Computed values

ZrSSe on ZrSe$_2$ with the S plane at the interface (S-Zr-Se upward), midway between AbC AbC and AbC BcA stacking (atomic planes listed from the bottom, A/B/C for anions, layers strained to share one in-plane unit cell) was studied in LDA (remark: not checked against measurements; rough, as the gap is nearly or fully closed), where its E − E(AbC AbC) equals 35.98 meV per unit cell, its vdW gap d$_{vdW}$ (atomic plane to atomic plane) equals 2.973 Å and its Δφ (electrostatic potential in vacuum, above minus below) equals -101.8 mV.